Crystal, Symmetry, System, Functional, Remark, Result
an interstitial O2 molecule in amorphous In-Ga-Zn oxide (In:Ga:Zn = 2:1:2), -, "Fermi level at the conduction band minimum, against O2 gas", HSE06, "a learned potential made the glass; not checked against measurements, and a related check on crystals missed; without dispersion", standard deviation over sites beside voids of the formation energy (charge 0) 0.44 eV; standard deviation over sites beside voids of the formation energy (charge -1) 0.36 eV; standard deviation over sites beside voids of the formation energy (charge -2) 0.32 eV
CH3C(O)CHC(CH2)O adsorbate on Mo(111), -, -, optB88-vdW//rev-vdW-DF2, the same calculation in rev-vdW-DF2 missed its lab check, "formation energy (against CH4(g), H2O(g) and H2(g)) 2.32 eV"
SiClCH3* dissociation to CH3* and SiCl* on the silicon-terminated hexagonal MoSi2(10-11) surface, -, -, r2SCAN+rVV10//rev-vdW-DF2, not checked against measurements, reaction energy (each species adsorbed separately) -0.24 eV
conversion of HF and Al(OH)2(SbH2)(H2O) to AlF(OH)2(H2O) and SbH3 in an aqueous medium, -, "undissociated molecules at 1 mol/L in pure water, no explicit solvent", LC-ωPBE-D3(BJ)/SMD//B3LYP-D4, checked against only a few measurements; the continuum hydrates HF too weakly, Gibbs energy of reaction at 25 °C -134.8 kJ/mol
single Mo adatom on free-standing monolayer h-BN with one B monovacancy under 6% biaxial tensile strain, -, -, HSE06+rVV10 on r2SCAN+rVV10 geometries, not checked against measurements; leaving the opening costs more, barrier to pass through the sheet from where it lands 0.43 eV
Ir self-diffusion along the Σ7 (321)[-111] symmetric tilt grain boundary in fcc Ir, -, -, r2SCAN, this method missed its lab check, formation energy of the Ir vacancy 1.47 eV; formation energy of the Ir self-interstitial 2.45 eV
bare TiN(100), -, "reaction MoO2Cl2 → MoO2Cl* + Cl* at a full inhibitor layer of acetylacetone (enol) (bound by Hacac → C5H7O2* + ½ H2; 3.4 per nm²), less one molecule per cell,, 1.78 nm² cell, gas at 10 Pa", transition-state theory on r2SCAN+rVV10, "not checked against measurements; from a constrained structure, not a true saddle; its electronic state is in doubt; the adsorbed precursor is ionized, so this holds only at about one per cell; the rate leaves out the wait in a deeper state, so may be far too fast; the top may be a constrained point on the way into the layer; with estimated vibrations", Arrhenius activation energy of the reaction from the adsorbed state (400 °C) 0.11 eV; log10 of the prefactor of the reaction from the adsorbed state in s⁻¹ (400 °C) 12.2; log10 of the rate constant of the reaction from the adsorbed state in s⁻¹ (400 °C) 11.4
gas-phase ion-pair formation e⁻ + IrCp(C2H4)(CO) → Ir(C2H4)(CO)⁺ + Cp⁻ + e⁻, -, -, PBE0-D3(BJ)//ωB97X-D3(BJ), not checked against measurements, thermochemical threshold energy at 0 K 10.08 eV
the gas-phase protolysis IrCl(CO)3 + CH3OH → Ir(CH3O)(CO)3 + HCl, -, -, collision-limit rate theory on CCSD(T)//ωB97X-D3(BJ), "the same calculation in ωB97M-V missed its lab check on rates; no saddle was found, and the real rate may be far lower", "log10 of an upper bound on the rate constant in cm³ molecule⁻¹ s⁻¹ (100 °C, high-pressure limit) -22.3; log10 of an upper bound on the rate constant in cm³ molecule⁻¹ s⁻¹ (200 °C, high-pressure limit) -19.7; log10 of an upper bound on the rate constant in cm³ molecule⁻¹ s⁻¹ (300 °C, high-pressure limit) -18.0; log10 of an upper bound on the rate constant in cm³ molecule⁻¹ s⁻¹ (400 °C, high-pressure limit) -16.7"
reaction Zn(C2H5)(hfac)* → Zn(hfac)* + C2H5* on Ru(0001), -, hfac: hexafluoroacetylacetonate, harmonic transition-state theory on rev-vdW-DF2, "this method missed its lab check on barriers; no saddle, as the path falls straight to the products", "log10 of the forward rate constant in s⁻¹ (200 °C) 9.8; log10 of the forward rate constant in s⁻¹ (300 °C) 10.1; log10 of the forward rate constant in s⁻¹ (400 °C) 10.3; log10 of the backward rate constant in s⁻¹ (300 °C, per site at unit coverages) 7.3; log10 of the reaction probability per collision from the gas (300 °C) 0.0"
gas-phase reaction TaCl5 → TaCl4 + Cl, -, -, a collision-limit estimate on r2SCAN-D4//PBE0-D3(BJ), not checked against measurements, log10 of an upper bound on the high-pressure rate constant in s⁻¹ (200 °C) -22.6; log10 of an upper bound on the high-pressure rate constant in s⁻¹ (300 °C) -15.6; log10 of an upper bound on the high-pressure rate constant in s⁻¹ (400 °C) -10.7
a-InGaZnO4, -, "O atom (neighbours Ga at 1.81 Å (which has 4 O), In at 2.14 Å (5 O), In at 2.60 Å (6 O); 2.55 Å from the defect) at interstitial H (charge -1; as H on metal; nearest metals Ga at 1.6 Å, In at 2.1 Å, In at 2.7 Å, Zn at 3.3 Å and In at 3.4 Å)", r2SCAN, such values missed their lab check; a learned potential made the glass; usually not the lowest form at this charge, quadrupole coupling C_Q of ¹⁷O 4.48 MHz; field-gradient asymmetry η 0.76
tungsten disilicide, I4/mmm, "self-supporting film (orientation (101), thickness 2.97 nm), 30 atomic layers, both faces Si-terminated and cut 0.99 Å above the next W layer, 300 K, current along [1-1-1]", RPBE on rescaled r2SCAN geometries, not checked against measurements, ballistic conductance per width (Fermi level shifted by -0.2 eV) 10.3 G₀/nm; ballistic conductance per width (Fermi level shifted by -0.1 eV) 9.47 G₀/nm; ballistic conductance per width (Fermi level shifted by +0.1 eV) 8.15 G₀/nm; ballistic conductance per width (Fermi level shifted by +0.2 eV) 6.87 G₀/nm
lone Ru ad-atom on Ag(110), -, -, r2SCAN+rVV10, "the adatom is metastable, as it's lower once it enters or rearranges the surface", energy change on exchange with a surface atom -0.242 eV
dissociative electron attachment to gas-phase CHCl3 yielding H⁻ and CCl3, -, -, ωB97M-V//ωB97X-D3(BJ), not checked against measurements, thermochemical threshold energy at 0 K 3.18 eV
gas-phase metathesis of InF3 with SiH3N(CH3)2 to form In(N(CH3)2)F2 and SiH3F, -, -, ωB97X-D3(BJ), -, In-F distance (reacting bond in the first reactant) 1.92 Å; In-F Mayer bond order (reacting bond in the first reactant) 0.91; Hirshfeld charge on the In in the first reactant 0.99 e; Si-N distance (reacting bond in the second reactant) 1.72 Å; Si-N Mayer bond order (reacting bond in the second reactant) 1.11; Hirshfeld charge on the Si in the second reactant 0.34 e
rhombohedral germanium telluride, -, W_Ge center, DD-RSH-CAM, this method missed its lab check, highest stable charge 1 e; lowest stable charge 0.00 e
W substituted at the Nb position in non-crystalline NbN, -, mean over sites, r2SCAN, not checked against measurements; a learned potential made the glass; the electronic state varies in some hops; sites were chosen for an easy hop of the host's atom, barrier to hop into a neighbouring Nb vacancy 1.48 eV; activation energy of the vacancy hop relative to Nb's own (barrier difference less binding) 0.15 eV
α-cristobalite SiO2(101) with 4.9 single Si-OH groups per nm², -, "reaction O-Hf(MeCp)2(OMe)* → O-HfH(MeCp)2* + H2C=O (β-hydride elimination; following O-H* + Hf(MeCp)2Me(OMe) → O-Hf(MeCp)2(OMe)* + CH4; the grafted Hf is bonded to one O of the surface), 1.63 nm² cell", HSE06-D3(BJ)//r2SCAN+rVV10, not checked against measurements, "reaction energy (to the separated products) 2.51 eV; reaction energy (to the adsorbed products, before desorption) 2.28 eV; desorption energy of the gaseous product 0.23 eV"
complex formation step ZnF2(H2O)4 + F⁻ ⇄ ZnF3(H2O)2⁻ + 2 H2O in aqueous medium, -, -, ωB97M-V/SMD//B3LYP-D4 with no outer waters, this method missed its lab check; the method's mean absolute error on like measurements is 8.1 log units, log10 of the binding constant at 25 °C 11.7; standard Gibbs energy of reaction at 25 °C -66.9 kJ/mol
a 6-atom W cluster on monolayer MoSe2, -, unreacted with the surface, r2SCAN+rVV10, this method missed its lab check, energy of the heaped or upright form less the flat-lying form -3.02 eV
isolated Cu adatom on Ta(110) with 25% Pt in the top layer, -, -, PBEsol, the same calculation in r2SCAN+rVV10 missed its lab check on metal adatoms; the added element's arrangement is assumed, adsorption energy from the free atom (negative if bound) -3.815 eV
amorphous Si3N4 with surface densities of 4.3 NH2 and 4.3 NH per nm², -, "reaction Mo(CO)6 → MoC6O6(NH2)* (in which the surface's Si-N bond parts, with what it took from the surface in brackets) at a full inhibitor layer of 2,2,6,6-tetramethyl-3,5-heptanedione (enol) (bound by Hthd + NH2* → C11H19O2* + NH3; 1.7 per nm²), 1.16 nm² cell", HSE06-D3(BJ)//r2SCAN+rVV10, "not checked against measurements; from a constrained structure, not a true saddle; its edge-sharing tetrahedra may be unusually reactive; one patch of a glass that a learned potential made; the slab has a lower form", "transition-state energy (relative to the separated reactants) 4.22 eV; activation barrier (from the adsorbed state) 4.67 eV; shift of the transition-state energy by the inhibitor (inhibited less uninhibited surface, each at its best site) 3.34 eV"
single gas-phase pair of neutral Li and Al atoms, -, "lowest electronic state found, head-on collision, by centre-of-mass energy", scalar-relativistic CCSD(T), not checked against measurements, distance of closest approach (at 1 eV) 1.811 Å; distance of closest approach (at 3 eV) 1.537 Å; distance of closest approach (at 10 eV) 1.147 Å; distance of closest approach (at 30 eV) 0.832 Å; distance of closest approach (at 100 eV) 0.577 Å; distance of closest approach (at 300 eV) 0.3745 Å
single gas-phase pair of neutral Ti and Ta atoms, -, "lowest electronic state found, relative to the separate atoms", scalar-relativistic r2SCAN, "not checked against measurements; r2SCAN's free Ti atom has a configuration that isn't the lowest in CCSD(T); lacks spin-orbit coupling, which matters here", interaction energy (1.6 Å apart) 2.184 eV; interaction energy (1.8 Å apart) -1.693 eV; interaction energy (2 Å apart) -2.527 eV
"Si(110), with one H on each top Si atom", -, "Si atom (in C3H9Si; bonded to 3 C, and to Si of the surface) of the adsorbed product of the step Si-H* + SiMe3(NMe2) → Si-SiMe3* + HNMe2, coverage 0.80 per nm²", PBEsol ΔSCF on r2SCAN+rVV10 geometries, not checked against measurements; the product may have lower forms, core-level Si 2p3/2 binding-energy shift (relative to Si bonded to N and 3 C in gaseous SiMe3(NMe2)) -1.26 eV
the gas-phase dissociation HfO → Hf + O, -, -, r2SCAN-D4//ωB97X-D3(BJ), "not checked against measurements; includes a large, rough spin-orbit shift; an atom's spin-orbit lowering may be too small", bond dissociation energy at 0 K 8.23 eV
CH3NC(CH2)NCH3* → CH3NCCH2* + CH3N* reaction on silicon-terminated IrSi(011) (axes b < a < c), -, -, r2SCAN+rVV10//rev-vdW-DF2, not checked against measurements, reaction energy (each species adsorbed separately) 0.08 eV
aluminum nitride, -, "Cl_N center, charge -1, spin 1/2, about Cs symmetry, nucleus: Al with 4 N at 1.92 to 2.03 Å, 2.69 Å from the atom with the most spin", PBEsol on HSE06 geometries, the isotropic part lacks core polarization, isotropic ²⁷Al hyperfine coupling a -17.3 MHz; axial ²⁷Al hyperfine coupling b (A∥ = a + 2b) -1.14 MHz
Hf2Ni2Sn, P4/mbm, r2SCAN structure, LAK, -, "product ρλ of resistivity and mean free path (constant mean free path, along a) 42.5 ×10⁻¹⁶ Ω m²; product ρλ of resistivity and mean free path (constant mean free path, along c) 7.96 ×10⁻¹⁶ Ω m²; product ρλ of resistivity and mean free path (constant mean free path, from the conductivity's mean over directions) 17.4 ×10⁻¹⁶ Ω m²"
"amorphous multicomponent oxide with In, Ga and Zn cations in a mole ratio of 2:1:1", -, "Ga atom (bonded to 5 O; to 4 O without the defect; 2.38 Å from the defect) at interstitial H (charge -1; as a hydroxyl; nearest metals Ga at 2.4 Å, In at 2.7 Å, In at 2.9 Å, Zn at 2.9 Å and In at 3.1 Å)", HSE06 on r2SCAN geometries, "such values missed their lab check; a learned potential made the glass; the structure isn't a minimum in HSE06; it may ionize in a larger cell; metals trap two of the electrons, and in HSE06 such forms are almost never as stable as charge +1; includes a lasting rearrangement of the glass", quadrupole coupling C_Q of ⁷¹Ga -17.4 MHz
reaction Ni(tmeda)Cl2* + Si* → Ni(tmeda)Cl* + SiCl* on Ni-terminated δ-Ni2Si(100) (axes b < a < c), -, tmeda: tetramethylethylenediamine, rev-vdW-DF2, this method puts whole depositions too far uphill; the surface itself rearranges, reaction energy (each species adsorbed separately) -1.16 eV